When Cu2MgGeTe4 (I-4) is calculated with r2SCAN, the density is 5.36 g/cm³, the energy above competing phases is 38 meV/atom and the cohesive energy is 3.13 eV/atom.

We ran Boltzmann transport at a constant relaxation time (r2SCAN's bands fitted to HSE06's, with spin-orbit coupling) on CuBS2 (#122) (temperature: 300, bands: hse06, doping: 19) and found that its Seebeck coefficient with 10¹⁹ electrons per cm³ at 300 K from the bands alone is -192 μV/K, its conductivity mass with 10¹⁹ electrons per cm³ at 300 K is 0.42 mₑ, its complexity factor with 10¹⁹ electrons per cm³ at 300 K is 1.0, its peak power factor with electrons at 300 K for 10 fs is 2.7 μW/(cm K²), its peak power factor with electrons at 300 K for 10 fs along the best axis is 3.0 μW/(cm K²) and its ratio of the best axis's peak power factor with electrons at 300 K to the worst axis's at that doping is 1.4.

When HfZr4C4 (#12) is calculated with r2SCAN, for the best-conducting or the mean polarisation (remark: above a zero of ε1 at 1.37 eV that is too damped to count), the energy of the lowest plasmon for the best-conducting or the mean polarisation is 16.53 eV.

When CsSnSe3 (P-1) is calculated with r2SCAN+rVV10, the energy of formation is -0.82 eV per atom.